Compound  System  Theory  Remark  Core-level Hf 4f7/2 binding energy (from the vacuum level of the adsorbate-free surface, calibrated to one measured line) [eV]
hydroxylated monoclinic HfO2 (-111) facet with 2.3 terminal OH and 2.3 μ-OH groups per nm²  Hf atom (in C6H18HfN3O3; bonded to 3 N and O, and to 2 O of the surface) of the adsorbed product of the step O-Hf(NMe2)3* + O3 → O-Hf(NMe2)2(NMeCH2-OOOH)* (earlier: Hf(NMe2)4 binds at O-H and loses NMe2 as HNMe2), surface coverage 0.76 nm⁻²  r²SCAN ΔSCF on r²SCAN+rVV10 geometries  its lab check passed, but had no case like this; its calibration, in a metal, may not carry over; the product may have lower forms; less sure for a transition metal in a compound  20.61